Calculated properties

compound & space group & case & method & V/N [Å³ per atom] \\
\hline
Mg6 S4 Se1 Te1 & P3 & biaxial ε∥ = -1.2%, (0001) plane & GGA-PBEsol & 24.4 \\